Computed values

## PdBiSb (P21/m)
r2SCAN+rVV10 results
formation enthalpy: -0.2 eV/atom

## Sr2CuAtO6 (C2/m)
DFT-r2SCAN results
formation enthalpy: -1.6 eV/atom

## HfZrRhCu (Amm2)
DFT-r2SCAN results
formation enthalpy: -0.5 eV/atom

## SrPbCdO4 (P2/m)
DFT-r2SCAN results
formation enthalpy: -1.7 eV/atom

## ScNi2Cu4 (I4/mmm)
DFT-r2SCAN results
formation enthalpy: -0.1 eV/atom

## Ca3Sn2S7 (Ima2)
r2SCAN+rVV10 results
formation enthalpy: -1.4 eV/atom

## In12Ga7Sn (R-3)
DFT-r2SCAN results
formation enthalpy: 0.1 eV/atom

## Mg6NiBi2 (P-62m)
DFT-r2SCAN results
formation enthalpy: -0.2 eV/atom

## TiCoPd2 (P4/mmm)
DFT-r2SCAN results
formation enthalpy: -0.4 eV/atom

## Hf2Co2Pt2ZnAl (P-4m2)
DFT-r2SCAN results
formation enthalpy: -0.8 eV/atom

## CePd2Si (Pnma)
DFT-r2SCAN results
formation enthalpy: -0.9 eV/atom

## NaV6O11 (Cmc21)
r2SCAN+U results
formation enthalpy: -2.5 eV/atom

## TaW (Cmme)
DFT-r2SCAN results
formation enthalpy: 0.0 eV/atom

## PdC10N2H10Cl6 (P-1)
r2SCAN+rVV10 results
formation enthalpy: -0.3 eV/atom

## LiY2MoO6 (P21/c)
r2SCAN+U results
formation enthalpy: -3.1 eV/atom

## ScRu2Sn (P4/mmm)
DFT-r2SCAN results
formation enthalpy: -0.5 eV/atom

## Ba5GaSi2 (I4/mcm)
DFT-r2SCAN results
formation enthalpy: -0.4 eV/atom

## Ba3Rh4Zn4 (I-43m)
DFT-r2SCAN results
formation enthalpy: -0.4 eV/atom

## SrLaBi (I4/mmm)
r2SCAN+rVV10 results
formation enthalpy: -0.9 eV/atom

## LiSr3As2H (Pnma)
DFT-r2SCAN results
formation enthalpy: -1.2 eV/atom

## Fe5B2As (I4/mcm)
DFT-r2SCAN results
formation enthalpy: -0.2 eV/atom

## Co2Ta4Se13 (C2/m)
r2SCAN+rVV10 results
formation enthalpy: -0.7 eV/atom

## WMnRuAl (F-43m)
DFT-r2SCAN results
formation enthalpy: -0.3 eV/atom

## Er(IO3)3 (P21/c)
DFT-r2SCAN results
formation enthalpy: -1.1 eV/atom
lab value: Er(IO3)3 (phase not stated): formation enthalpy -330 kcal/mol (298 K)